Computed values

SevenNet-l3i5 (machine-learned potential) predicts that ZnCdO2 (P3m1, trigonal) ((10-10)-plane biaxial strain: +0.75%) has an atomic volume of 15 A^3/atom.
MACE-MPA-0 (machine-learned potential) gives TiHf3O8 (Amm2, orthorhombic) an atomic volume of 11 A^3/atom.
r2SCAN+D3(BJ) gives In3Ga5Se6S2 (P3m1) (+2% biaxial strain in the (0001) plane) an atomic volume of 26 A^3/atom.
PBE predicts that TiNbAl6 (C2/m) has an atomic volume of 16 A^3/atom.